{"compound": "CsAcSeTe", "space_group": "R3m, #160", "system": "uniaxial [0001] strain of -1.6%", "method": "HSE06", "lowest zone-center optical phonon frequency (negative if imaginary) [1/cm]": 48.19}
{"compound": "Sn3P4", "space_group": "P-43m, #215", "method": "r²SCAN", "lowest zone-center optical phonon frequency (negative if imaginary) [1/cm]": 76.68}